Simulation summary

Within TPSS, Va_Sc^× (site 1 of 3) in Sc5In2N7 (C2/m) (28-atom cell) (remark: doubtful: the moment doesn't fit the electron count, so bands are partly filled on this k-mesh) is found to have a net spin moment of the cell of 1.746 μB and a largest spin moment on one atom of 0.222 μB.

Within DFT-PBE, P substituting for Si (site 3 of 4) in SnSi7 (P-4m2) (1 in 28) (remark: doubtful) is found to have a net spin moment of the cell of 0.401 μB and a largest spin moment on one atom of 0.016 μB.

Va_Ga^× in normal spinel cobalt gallate (28-atom cell) was studied in DFT-PBE (remark: doubtful), where its net spin moment of the cell equals 0.015 μB and its largest spin moment on one atom equals 2.800 μB.

Cd_Te^× in Cd2SeTe (P3m1) (under +1.5% of biaxial strain in the (0001) plane, 36-atom cell) was studied in DFT-PBE (remark: doubtful), where its net spin moment of the cell equals 0.246 μB and its largest spin moment on one atom equals 0.035 μB.

Pb_Ga in InGaSe2 (R3m) (14.3% Pb) was studied in DFT (LDA) (remark: doubtful), where its net spin moment of the cell equals 0.425 μB and its largest spin moment on one atom equals 0.104 μB.

Within hybrid DFT (HSE06), Ga_Zn in CdZnSSe (P3m1) (1 in 9) (remark: doubtful) is found to have a net spin moment of the cell of 1 μB.

Within DFT-PBE, Va_Se^× (site 3 of 4) in Sn3PtSe8 (P-3m1) (36-atom cell) (remark: doubtful) is found to have a net spin moment of the cell of 0.331 μB and a largest spin moment on one atom of 0.050 μB.

Within DFT-PBE, Sn_Al in ScGa2AlN4 (P3m1) (1 in 4) (remark: doubtful) is found to have a net spin moment of the cell of 0.438 μB and a largest spin moment on one atom of 0.038 μB.

Within DFT (r2SCAN), Va_Si^× (site 4 of 6) in Si6Ge5Sn (P3m1) (36-atom cell) (remark: doubtful: the moment doesn't fit the electron count, so bands are partly filled on this k-mesh) is found to have a net spin moment of the cell of 0.667 μB and a largest spin moment on one atom of 0.045 μB.

Within r2SCAN+D3(BJ), F_O (next to 1 Ga) in Sc2InGaO6 (Cm) (1 in 18) is found to have a net spin moment of the cell of 1 μB and a largest spin moment on one atom of 0.172 μB.

Te_I (site 1 of 2) in Sb2SSeI2 (P2_1/m) (12.5% Te) was studied in PBE+D3(BJ), where its net spin moment of the cell equals 0.997 μB and its largest spin moment on one atom equals 0.318 μB.

Se_Br in rubidium bromide (RbBr) (P4/mmm) (under +1% of biaxial strain in the (001) plane, 12.5% Se) was studied in WC, where its net spin moment of the cell equals 1 μB and its largest spin moment on one atom equals 0.798 μB.